DFT results

According to r2SCAN, Zr6TiSb2 in P-62m has an electrons per atom (filled shells, Zr 4d) of 3.1, a band centre from the Fermi level (filled shells, Zr 4d) of -1.64 eV, an electrons per atom (filled shells, Ti 3d) of 3.0, a band centre from the Fermi level (filled shells, Ti 3d) of -1.34 eV, an electrons per atom (filled shells, Sb 5s) of 1.5 and a band centre from the Fermi level (filled shells, Sb 5s) of -10.29 eV.

At the r2SCAN+U level, Ra3CaU2O9 in P-3m1 shows an electron density of states mass of 8.9 m_e, an effective density of conduction states at 300 K of 6.7e+20 per cm³, a distance to the next conduction band of its spin of 0.00 eV, a hole density of states mass of 28 m_e, an effective density of valence states at 300 K of 3.7e+21 per cm³ and a distance to the next valence band of its spin of 1.15 eV.

According to r2SCAN, PtCa<sub>4</sub>N in C2/c, monoclinic has a wavelength (dip in reflectance) of 450 nm and a reflectance (dip in reflectance) of 25 %.

At the r2SCAN level, Zn<sub>2</sub>La<sub>13</sub> in P-1, triclinic shows a formation energy of -0.1 eV/atom.

According to r2SCAN, Nd5Ir2 in C2/c has a resistivity times mean free path along worst axis of 29.0 ×10⁻¹⁶ Ω m².

According to r2SCAN, Zr<sub>5</sub>HfN<sub>3</sub> in Cmmm, orthorhombic has a colour CIELAB (L*) of 71, a colour CIELAB (a*) of 0.00, a colour CIELAB (b*) of 1 and a colour CIELAB (C*) of 1.

At the HSE06 level, Bi<sub>2</sub>YRb<sub>3</sub>S<sub>6</sub> in C2/m, monoclinic shows a computed least direct gap of 2.75 eV, a computed band gap with spin-orbit coupling of 2.16 eV and a computed least direct gap with spin-orbit coupling of 2.16 eV.

According to r2SCAN, CrPtLaO<sub>6</sub> in P-31c, trigonal has a mean Bader charge (La) of 2.30 e, a mean Bader charge (Pt) of 1.74 e, a mean Bader charge (Cr) of 2.14 e and a mean Bader charge (O) of -1.03 e.

At the r2SCAN level, Nb2Ru3In in P4/mmm shows a log moment slope with log volume of 4.92 and a hydrostatic bulk modulus of 214 GPa.

At the r2SCAN+rVV10 level, Sr3LaSe4 in Cmmm shows a volume of 30 Å³/atom.

At the r2SCAN level, AgScLa<sub>2</sub> in Imm2, orthorhombic shows a colour CIELAB (L*) of 83, a colour CIELAB (a*) of 1, a colour CIELAB (b*) of 0.00 and a colour CIELAB (C*) of 1.

According to r2SCAN, InMoZr<sub>2</sub> in P4/mmm, tetragonal (remark: metallic, and in good metals electrons carry most of the heat) has an electronic thermal conductivity by Wiedemann Franz at 300 K of 20 W/(m K), a bulk over shear modulus of 2.57, a longitudinal sound speed of 4.83 km/s, a transverse sound speed of 2.44 km/s, a mean sound speed of 2.74 km/s, a Debye temperature of 298 K and a minimum lattice thermal conductivity of 0.72 W/(m K).

According to r2SCAN, BaCO<sub>3</sub> in R3m, rhombohedral has a shear modulus of 23.2 GPa, a Young's modulus of 59.8 GPa, a Poisson ratio of 0.29, a density of 4.38 g/cm³, a hydrostatic bulk modulus of 36.0 GPa and a universal anisotropy index of 2.5. Experimentally, BaCO3 (witherite, Pnma) has a density of 4.29 g/cm³ (specific gravity) and a bulk modulus of 50 GPa (diamond-anvil direct volume measurement).

At the r2SCAN level, AlIr<sub>2</sub>Mg<sub>3</sub> in Fd-3m, cubic shows a permittivity at 633 nm (ε1) of 0.38 and a permittivity at 633 nm (ε2) of 21.

At the r2SCAN+rVV10 level, RhNaTe<sub>2</sub> in P-3m1, trigonal shows a hole mass (in the ab plane) of 0.69 m_e and a hole mass (along c) of 0.58 m_e.

At the r2SCAN+rVV10 level, Y2MnTe4 in Fd-3m shows a volume of 34 Å³/atom.

At the r2SCAN+rVV10 shifted to the HSE06 gap level, C<sub>16</sub>H<sub>15</sub>NOS in P1, triclinic shows a refractive index at 589 nm (at 63° from c) of 1.61, a refractive index at 589 nm (at 22° from b) of 2.00 and a refractive index at 589 nm (at 40° from c) of 2.25.

According to r2SCAN, In<sub>5</sub>NiLa<sub>3</sub> in P-62m, hexagonal has an electrons per atom (filled shells, La 5d) of 2.2, a band centre from the Fermi level (filled shells, La 5d) of -1.83 eV, an electrons per atom (filled shells, La 4f) of 0.1, a band centre from the Fermi level (filled shells, La 4f) of -1.32 eV, an electrons per atom (filled shells, Ni 3d) of 8.8 and a band centre from the Fermi level (filled shells, Ni 3d) of -1.71 eV.

At the r2SCAN level, SrCaCu2Ge2 in P-3m1 shows a site moments (Cu) of 0.04 μB and a site moments (Ge) of 0.05 μB.

According to r2SCAN, BaGa2Al2 in I4/mmm has a states at the Fermi level of 0.29 per eV per atom.

According to r2SCAN, Zr<sub>2</sub>BaN<sub>3</sub> in Immm, orthorhombic has a mean Bader basin volume (Ba) of 23.6 Å³, a mean Bader basin volume (Zr) of 12.3 Å³ and a mean Bader basin volume (N) of 15.6 Å³.

According to r2SCAN, Pt<sub>2</sub>Co<sub>2</sub>GeSi in P4mm, tetragonal has a mean spins with what they induce (Co) of 0.89 μB.

At the r2SCAN+rVV10 level, IrTh<sub>2</sub>Cl<sub>2</sub> in C2/m, monoclinic shows a computed band gap of 0.0 eV.

According to r2SCAN+rVV10, Be<sub>2</sub>AgCsCl<sub>6</sub> in C2/c, monoclinic has a mean Bader basin volume (Cs) of 39.3 Å³, a mean Bader basin volume (Ag) of 20.3 Å³, a mean Bader basin volume (Be) of 2.0 Å³ and a mean Bader basin volume (Cl) of 33.6 Å³.